gas-phase reaction GeEt4 + HF → GeEt3F + C2H6 | PBE0-D3(BJ) | ΔH_298K for the reaction: -91.0 kJ mol⁻¹ | entropy of reaction at 298 K and 1 bar: 24 J/(mol K)
amorphous indium-gallium oxide (3:1 In:Ga), O atom (neighbours Ga at 1.82 Å (which has 5 O), In at 2.06 Å (7 O), In at 2.10 Å (6 O)), defect-free, melt-quenched sample 2, broadened by 1 eV, energy scale aligned to the experimental peak of ZnO | r2SCAN with half a core hole (remark: such values missed their lab check; a learned potential made the glass) | leading-edge position of the O K-edge XAS at σ_abs = 0.25 Mb: 531.43 eV | centroid energy of the O K-edge absorption spectrum between 528 and 548 eV: 539.56 eV | position of the 1st of 3 absorption peaks at the O K edge: 532.8 eV | energy position of oxygen K-edge XANES peak 2 of 3: 537.4 eV | position of the 3rd of 3 oxygen K-edge X-ray absorption peaks: 539.3 eV
zincite (ZnO), migration of the F_O–V_O pair, path: the lowest for long-range travel within one plane, charge +1 | r2SCAN (remark: a rival form or path lies close; not checked against measurements) | migration volume (positive if pressure raises the barrier): 12.0 Å3 | biaxial strain sensitivity of the activation energy for migration, (001) plane, tension positive: -72 meV/% | lowest (signed) strain coefficient of the migration energy among orientations, under uniaxial tension along [100]: -33 meV/% | upper limit over orientations of the slope of hopping barrier versus tensile strain, uniaxial loading along [100]: -5 meV/%
GaN (wurtzite), Mg content 16.7% and Zr content 16.7% of cation sites, (0001)-oriented film at -2% biaxial strain, single Ga32Mg8Zr8N48 special quasirandom structure | r2SCAN+rVV10 (remark: not checked against measurements) | lattice parameter a: 3.221 angstrom | c-axis length: 5.300 angstrom
Mg1 O1 (No. 225), point defect Na_i | r2SCAN with HSE06 band edges (remark: a lower state may be missing) | q_max (stable charge states): 1 e | lower limit of the stable charge states: 0.00 e
amorphous indium-zinc oxide (1:3 In:Zn), O atom (bonded to 1 In and 3 Zn; 2.97 Å from the defect) at an O vacancy (charge +2; the missing O was bonded to 2 In and 2 Zn; nearest metals Zn at 1.8 Å, Zn at 2.4 Å, In at 2.6 Å, Zn at 2.6 Å and In at 2.7 Å) | HSE06 on r2SCAN geometries (remark: such values missed their lab check; a learned potential made the glass) | C_Q(¹⁷O): -2.40 MHz
H-transfer step from adsorbed CH3CHOH to the Rh(111) surface, CH3CHOH* → CH3COH* + H* | rev-vdW-DF2 (remark: not checked against measurements) | energy of reaction with all species adsorbed separately: -0.32 eV
clean W(110), reaction C4H9* + H2 → C4H10 + H* at a full inhibitor layer of butanethiol (bound by BuSH → C4H9* + S* + ½ H2; 2.7 per nm²), 1.48 nm² supercell, gas pressure 10 Pa | transition-state theory on optB88-vdW//r2SCAN+rVV10 (remark: r2SCAN+rVV10 missed its lab check on layers' densities and losses; a higher saddle may lie on the way) | activation energy for reaction out of the adsorbed state from the Arrhenius equation at 250 °C: 0.17 eV | log10 of the rate constant from the adsorbed state in s⁻¹ at 250 °C: 8.5 | common logarithm of the rate coefficient for the reverse process (per second) at 250 °C: 2.6 | lg of the reactive collision probability at the surface at 250 °C: -3.5
amorphous Ga-Zn oxide (Ga:Zn = 1:2), O atom (bonded to 1 Ga and 3 Zn; 2.81 Å from the defect) at interstitial H (charge +1; as a hydroxyl; nearest metals Zn at 2.5 Å, Zn at 2.5 Å, Zn at 2.7 Å, Zn at 2.9 Å and Zn at 3.2 Å) | HSE06 on r2SCAN geometries (remark: such values missed their lab check; a learned potential made the glass; includes a lasting rearrangement of the glass) | C_Q(¹⁷O): 3.64 MHz
partially F-substituted Si(100)-(2×1) with one OH and one H per dimer and all OH on the same side of the row, 1.7 OH nm⁻² exchanged for F, 1.18 nm² supercell | r2SCAN+rVV10 (remark: from a provisional projection) | initial-state average ICOHP of the back bonds to Si left unbroken, for surface Si that gains 1 added F neighbours: -5.38 eV | mean ICOHP per intact Si–Si back bond in the modified surface, surface Si carrying 1 added F: -5.49 eV
amorphous Si3N4 with 4.3 NH2 and 4.3 NH per nm², reaction [C2F3O2]* + Ru(EtCp)2 → EtCp* + [C2F3O2]Ru(EtCp) (Ru(EtCp)2 = bis(ethylcyclopentadienyl)ruthenium) at a full inhibitor layer of CF3COOH (bound by CF3COOH + NH2* → C2O2F3* + NH3; 3.4 per nm²), less one molecule per cell,, 1.16 nm² cell, gas at 10 Pa | transition-state theory on ωB97M-V//r2SCAN+rVV10 (remark: not checked against measurements; from a constrained structure, not a true saddle; its edge-sharing tetrahedra may be unusually reactive; one patch of a glass that a learned potential made; the final products' energy is unknown; the slab has a lower form; with estimated vibrations) | common logarithm of the net per-site reaction rate in s⁻¹ at 150 °C, competition from other reactions ignored: -50.9 | common logarithm of the net per-site reaction rate in s⁻¹ at 250 °C, competition from other reactions ignored: -41.4 | common logarithm of the net per-site reaction rate in s⁻¹ at 350 °C, competition from other reactions ignored: -35.0
gaseous SiMe3(iBu)⁺, doublet, cation of: isobutyltrimethylsilane | ωB97X-D3(BJ) | shortest Si–C bond length (central atom to ligand): 1.843 angstrom | longest centre–ligand distance r_max(Si–C): 2.197 angstrom | smallest C–Si–C valence angle: 99 ° | max. bond angle C-Si-C: 118 °
TiN(111), with a full layer of NH in the places of the next N, reaction N-H* + SiMe3(NMe2) → N-SiMe3* + HNMe2 (first ligand exchange), 0.93 nm² cell | r2SCAN+rVV10 | difference in zero-point energy between the transition state and the adsorbed state: 0.02 eV | zero-point vibrational contribution to the energy of the activated complex, relative to the separated reactants: 0.03 eV | ΔE_ZPE of adsorption, prior to reaction: 0.01 eV | change in zero-point energy from the separated reactants to the separated products: 0.07 eV
S_Ni at the (011) twin boundary of MnP-type NiSi, 1 solute atom per 0.66 nm² | r2SCAN (remark: not checked against measurements) | Rice-Wang change in cleavage work per impurity atom (negative when embrittling), impurity at its minimum-energy site on either cleaved surface: -3.60 eV | change in ideal work of separation per area, solute in its most stable free-surface site on either side: -0.87 J m-2 | segregation energy at the free surface for the solute in its preferred site on either fracture surface, zero at a substitutional site in bulk NiSi (negative = segregates): -3.93 eV
gaseous c-C4H3F5, name: 1,1,2,2,3-pentafluorocyclobutane | PBE0-D3(BJ)//ωB97X-D3(BJ) | first vertical ionization energy: 11.55 eV | first adiabatic ionization energy: 10.26 eV
SiMe2Cl2 adsorbed on hydroxylated monoclinic ZrO2(-111), with 4.5 bridging OH per nm², coverage 0.75 per nm², reacted: split into SiC2H6Cl (on O) and Cl (on Zr), 1 Si-Cl bond opened | rev-vdW-DF2//r2SCAN+rVV10 (remark: not checked against measurements; other products may be lower) | reactive adsorption energy from the gas (negative if exothermic): -1.81 eV